Computed values

amorphous In-Ga-Zn oxide (In:Ga:Zn = 1:4:1), O atom (bonded to 2 Ga and 1 Zn; to 1 In, 1 Ga and 1 Zn without the defect; 2.60 Å from the defect) at interstitial H (charge -1; as H on metal; nearest metals Zn at 1.8 Å, In at 1.9 Å, Ga at 2.9 Å, Zn at 2.9 Å and In at 3.1 Å)
functional: r2SCAN meta-GGA
remark: such values missed their lab check; a learned potential made the glass; usually not the lowest form at this charge; the sign means little, as η is near 1
oxygen-17 quadrupolar coupling C_Q: 4.78 MHz
quadrupolar asymmetry: 0.92

amorphous In-Ga oxide (In:Ga = 1:5), O atom (bonded to 1 In and 2 Ga at 1.85 to 2.23 Å), defect-free, quenched sample 5
functional: r2SCAN meta-GGA
remark: such values missed their lab check; a learned potential made the glass
oxygen-17 quadrupolar coupling C_Q: 4.55 MHz
quadrupolar asymmetry: 0.56

amorphous In-Ga-Zn oxide (In:Ga:Zn = 3:2:1), O atom (bonded to 2 In, 1 Ga and 1 Zn; 3.50 Å from the defect) at an O vacancy (charge +2; the missing O was bonded to 1 In, 1 Ga and 1 Zn; nearest metals Ga at 2.2 Å, In at 2.5 Å, Zn at 2.6 Å, In at 3.1 Å and Ga at 3.5 Å)
functional: HSE06 on r2SCAN geometries
remark: such values missed their lab check; a learned potential made the glass
oxygen-17 quadrupolar coupling C_Q: -2.84 MHz

amorphous In-Ga-Zn oxide (In:Ga:Zn = 1:3:2), O atom (bonded to 1 In, 2 Ga and 1 Zn; to 1 In, 1 Ga and 1 Zn without the defect; 2.65 Å from the defect) at interstitial H (charge -1; as H on metal; nearest metals Zn at 1.7 Å, Zn at 1.7 Å, Ga at 2.6 Å, Ga at 3.0 Å and Zn at 3.6 Å)
functional: LAK on r2SCAN geometries
remark: such values missed their lab check; a learned potential made the glass; usually not the lowest form at this charge
oxygen-17 quadrupolar coupling C_Q: 2.22 MHz

amorphous multicomponent oxide with In, Ga and Zn cations in a mole ratio of 10:1:1, O atom (bonded to 3 In; 3.47 Å from the defect) at an O vacancy with one H 2.5 Å away (charge -1; as H on metal; the missing O was bonded to 2 In and 1 Ga; the metals nearest to the vacant site are In at 1.4 Å, Ga at 1.6 Å, In at 2.2 Å, In at 3.2 Å and In at 3.5 Å)
functional: LAK on r2SCAN geometries
remark: such values missed their lab check; a learned potential made the glass; metals trap two of the electrons, and in HSE06 such forms are almost never as stable as charge +1
oxygen-17 quadrupolar coupling C_Q: 4.26 MHz

amorphous In-Ga-Zn oxide (In:Ga:Zn = 3:1:1), O atom (bonded to 2 In and 1 Ga; 3.26 Å from the defect) at an O vacancy (charge +2; the missing O was bonded to 3 In; nearest metals In at 2.2 Å, In at 2.5 Å, In at 3.1 Å, Ga at 3.5 Å and In at 3.5 Å)
functional: LAK on r2SCAN geometries
remark: such values missed their lab check; a learned potential made the glass
oxygen-17 quadrupolar coupling C_Q: 3.87 MHz

amorphous multicomponent oxide with In, Ga and Zn cations in a mole ratio of 1:1:4, O atom (bonded to 1 In and 3 Zn; 3.78 Å from the defect) at an O vacancy (charge +2; the missing O was bonded to 1 In, 1 Ga and 2 Zn; nearest metals Zn at 2.1 Å, Zn at 2.3 Å, Ga at 2.3 Å, In at 2.6 Å and Ga at 2.9 Å)
functional: HSE06 on r2SCAN geometries
remark: such values missed their lab check; a learned potential made the glass
oxygen-17 quadrupolar coupling C_Q: 3.62 MHz

amorphous GaZnO_x (Ga/Zn = 1/2), O atom (neighbours Zn at 1.80 Å (which has 3 O), Ga at 1.89 Å (4 O), Zn at 1.99 Å (5 O), Zn at 2.16 Å (4 O); 3.59 Å from the defect) at an O vacancy (charge +2; the missing O was bonded to 1 Ga and 3 Zn; nearest metals Zn at 2.5 Å, Zn at 2.7 Å, Zn at 2.8 Å, Zn at 2.9 Å and Ga at 3.0 Å)
functional: HSE06 on r2SCAN geometries
remark: such values missed their lab check; a learned potential made the glass; includes a lasting rearrangement of the glass
oxygen-17 quadrupolar coupling C_Q: 3.03 MHz
quadrupolar asymmetry: 0.64

amorphous GaZnO_x (Ga/Zn = 1/1), O atom (bonded to 1 Ga and 2 Zn; 3.36 Å from the defect) at interstitial H (charge -1; as H on metal; nearest metals Zn at 1.6 Å, Zn at 2.0 Å, Zn at 3.2 Å, Ga at 3.2 Å and Zn at 3.5 Å)
functional: r2SCAN meta-GGA
remark: such values missed their lab check; a learned potential made the glass; usually not the lowest form at this charge; the sign means little, as η is near 1
oxygen-17 quadrupolar coupling C_Q: 4.71 MHz
quadrupolar asymmetry: 0.96

amorphous-phase Ga2O3, O atom (of a hydroxyl; neighbours Ga at 1.88 Å (which has 4 O), Ga at 1.94 Å (5 O); H at 0.976 Å; 0.98 Å from the defect) at interstitial H (charge +1; as a hydroxyl; nearest metals Ga at 2.5 Å, Ga at 2.5 Å, Ga at 2.8 Å, Ga at 2.9 Å and Ga at 3.2 Å)
functional: r2SCAN meta-GGA
remark: such values missed their lab check; a learned potential made the glass; includes a lasting rearrangement of the glass; the sign means little, as η is near 1
oxygen-17 quadrupolar coupling C_Q: -6.35 MHz
quadrupolar asymmetry: 0.90

amorphous InZnO_x (In/Zn = 5/1), O atom (bonded to 2 In and 2 Zn; 3.90 Å from the defect) at interstitial H (charge +1; as a hydroxyl; nearest metals Zn at 2.5 Å, In at 2.6 Å, In at 2.6 Å, In at 3.0 Å and Zn at 3.2 Å)
functional: LAK on r2SCAN geometries
remark: such values missed their lab check; a learned potential made the glass
oxygen-17 quadrupolar coupling C_Q: 2.09 MHz

amorphous In-Ga oxide (In:Ga = 1:2), O atom (neighbours Ga at 1.91 Å (which has 4 O), Ga at 1.93 Å (5 O), In at 2.05 Å (5 O); 1.44 Å from the defect) at an O vacancy (charge +2; the missing O was bonded to 1 In and 2 Ga; nearest metals Ga at 1.7 Å, Ga at 2.0 Å, In at 2.5 Å, Ga at 3.0 Å and Ga at 3.0 Å)
functional: r2SCAN meta-GGA
remark: such values missed their lab check; a learned potential made the glass
oxygen-17 quadrupolar coupling C_Q: 6.07 MHz
quadrupolar asymmetry: 0.61